Simulation summary

OsSi3Th [I4mm] by DFT-r2SCAN -> D(EF) with spin-orbit interaction 0.30 per eV per atom
AlCoNiSc2 [Imm2] by DFT-r2SCAN -> bulk modulus B 121 GPa